| crystal | space group | functional | average volume per atom [A^3/atom] |
|---|---|---|---|
| gold scandium tin sulfide Au2Sc2SnS4 | Pm | r2SCAN+rVV10 | 21.5 |
| tungsten aluminum arsenide WAl2As4 | P1 | r2SCAN+rVV10 | 20.6 |
| lanthanum tungsten oxide La2WO5 | P4_2/m | DFT-r2SCAN | 15.3 |
| scandium rhodium boride ScRhB | Cmcm | DFT-r2SCAN | 13.1 |
| BiCaSiO4Cl | P2/c | r2SCAN+rVV10 | 14.9 |
| In2GeO2 | Cmcm | DFT-r2SCAN | 19.4 |
| Rh3O4F | Cm | DFT-r2SCAN | 12.0 |
| KTl2ScF6 | Fm-3m | DFT-r2SCAN | 18.2 |
| potassium sodium ruthenium oxide KNaRu2O6 | P4/mmm | DFT-r2SCAN | 11.4 |
| molybdenum carbide Mo7C2 | P2_1/c | DFT-r2SCAN | 13.5 |
| strontium sulfide Sr4S3 | I-43m | DFT-r2SCAN | 31.6 |
| LaCO | C2/m | r2SCAN+rVV10 | 17.1 |
| sodium cobalt iron oxide Na2CoFeO6 | C2/m | DFT-r2SCAN | 9.8 |
| Cu3NiO5 | C2/c | r2SCAN+U | 10.2 |
| AgC2Sb | P1 | r2SCAN+rVV10 | 16.7 |
| intermetallic CaMgCu4 | F-43m | revTPSS | 15.2 |